DFT results

Pt2IrV3 (P4/mmm, No. 123) was studied in r²SCAN, where its elastic constant (C11) equals 477 GPa, its elastic constant (C12) equals 45.3 GPa, its elastic constant (C13) equals 165 GPa, its elastic constant (C33) equals 426 GPa, its elastic constant (C44) equals 158 GPa and its elastic constant (C66) equals 71.4 GPa.

Within r²SCAN, AlPdYb (Pnma, No. 62) is found to have an elastic constant (C44) of 53.4 GPa, an elastic constant (C55) of 32.6 GPa and an elastic constant (C66) of 30.9 GPa.

CaCo2Si2N (I4/mmm) was studied in r²SCAN, where its elastic constant (C11) equals 194 GPa, its elastic constant (C12) equals 123 GPa, its elastic constant (C13) equals 115 GPa, its elastic constant (C33) equals 319 GPa, its elastic constant (C44) equals 66.4 GPa and its elastic constant (C66) equals 88.3 GPa.

BaCa3Au2 (C2/m) was studied in r²SCAN, where its elastic constant (C46) equals -0.8 GPa.

PdVNb (P-1, No. 2) was studied in r²SCAN, where its elastic constant (C24) equals 2.8 GPa, its elastic constant (C25) equals -4.0 GPa, its elastic constant (C26) equals -16.2 GPa, its elastic constant (C34) equals -3.8 GPa, its elastic constant (C35) equals 0.2 GPa and its elastic constant (C36) equals 18.7 GPa.

Within r²SCAN, CoFeCaB2 (I-4m2, No. 119) is found to have an elastic constant (C11) of 273 GPa, an elastic constant (C12) of 56.4 GPa, an elastic constant (C13) of 40.9 GPa, an elastic constant (C33) of 149 GPa, an elastic constant (C44) of 42.8 GPa and an elastic constant (C66) of 92.1 GPa.

Within r²SCAN, Sn2PdYb (Cmcm, No. 63) is found to have an elastic constant (C44) of 15.1 GPa, an elastic constant (C55) of 59.4 GPa and an elastic constant (C66) of 21.6 GPa.

C20H18N2O6 (P-1, No. 2) was studied in r²SCAN+rVV10, where its elastic constant (C24) equals -1.4 GPa, its elastic constant (C25) equals -2.2 GPa, its elastic constant (C26) equals 5.1 GPa, its elastic constant (C34) equals -9.2 GPa, its elastic constant (C35) equals -4.2 GPa and its elastic constant (C36) equals 6.9 GPa.

Ga4AuIrY2 (Amm2, No. 38) was studied in r²SCAN, where its elastic constant (C11) equals 153 GPa, its elastic constant (C12) equals 110 GPa, its elastic constant (C13) equals 49.6 GPa, its elastic constant (C22) equals 196 GPa, its elastic constant (C23) equals 81.4 GPa and its elastic constant (C33) equals 195 GPa.

Within r²SCAN, Mo3V3B4 (Amm2, No. 38) is found to have an elastic constant (C11) of 553 GPa, an elastic constant (C12) of 169 GPa, an elastic constant (C13) of 168 GPa, an elastic constant (C22) of 563 GPa, an elastic constant (C23) of 174 GPa and an elastic constant (C33) of 546 GPa.

ZrCu2Se3 (P2_1/m, No. 11) was studied in r²SCAN+rVV10, where its elastic constant (C46) equals 12.6 GPa.

silver phosphate (C2/c, No. 15) was studied in r²SCAN, where its elastic constant (C11) equals 80.5 GPa, its elastic constant (C12) equals 71.8 GPa, its elastic constant (C13) equals 76.2 GPa, its elastic constant (C22) equals 111 GPa, its elastic constant (C23) equals 92.7 GPa and its elastic constant (C33) equals 130 GPa.